* reaction Mo(PhMe)2* → Mo(cyclo[C(CH2)CHCHCHCHCH])(PhMe)* + H* on Mo(110) precovered with 9.1 NH per nm², 1.75 nm² surface supercell: r2SCAN+rVV10//rev-vdW-DF2 (remark: the same calculation in rev-vdW-DF2 missed its lab check on clean surfaces' barriers; the layer has a lower arrangement that the search missed; the barrier may be too high, as the path starts above the reactants' lowest state; the layer rearranges into a higher form than its reference, and a lower one may exist; any barrier to entering the layer is left out) transition-state energy relative to the gas-phase reactant -0.33 eV
* decomposition of RuF5* to RuF4* + F* over aluminum-terminated RuAl(100) with preadsorbed ruthenium (22.3 atoms/nm²), 1.07 nm² cell: r2SCAN+rVV10//rev-vdW-DF2 (remark: the same calculation in rev-vdW-DF2 missed its lab check on clean surfaces' barriers; the layer has a lower arrangement that the search missed; may include the slab's own magnetism; counts from the reactant's rearranged layer; the layer is metastable; further bonds break past the saddle) transition-state energy relative to the gas-phase reactant -5.52 eV, ΔEa,app (covered − clean), with gas-phase reference states 2.97 eV